Calculated properties

alpha-zinc chloride was studied in r2SCAN+rVV10, where its average atomic basin volume of zinc from Bader analysis equals 12.4 Å3 and its average atomic basin volume of chlorine from Bader analysis equals 29.8 Å3.